First-principles data

CsHf6N8 in P-3m1 was studied in r²SCAN+rVV10, where its net moment equals 0.00 μB/atom.